Computed values

[ωB97M-V//ωB97X-D3(BJ)] gaseous RuO(CH3N(CH3)NH)F3 (remark: spin-contaminated): singlet–triplet splitting E(T) − E(S) = 16.8 kJ/mol
[ωB97M-V//ωB97X-D3(BJ)] gaseous Rh(CH3CH2O)Cl2: singlet–triplet splitting E(T) − E(S) = 11.5 kJ/mol
[PBE0-D3(BJ)//ωB97X-D3(BJ)] gaseous Rh(OH)3: singlet–triplet splitting E(T) − E(S) = 32.8 kJ/mol
[r2SCAN-D4//ωB97X-D3(BJ)] gaseous WH2(PH2)Cp: singlet–triplet splitting E(T) − E(S) = 8.3 kJ/mol
[PW6B95-D3(BJ)//ωB97X-D3(BJ)] gaseous Ru(NH2)2Cl2(CO)2: singlet–triplet splitting E(T) − E(S) = 45.2 kJ/mol
[ωB97M-V//ωB97X-D3(BJ)] gaseous IrO(EtCp)(CO) (remark: strong spin-orbit coupling is left out): singlet–triplet splitting E(T) − E(S) = 35.6 kJ/mol